DFT results

wurtzite AlN with 8.33% Yb on the cation sublattice, 0 GPa, Al44Yb4N48 quasirandom supercell, single configuration; LDA (remark: the same calculation in r2SCAN+rVV10 missed its lab check); electromechanical coupling factor kt²: 10.7 %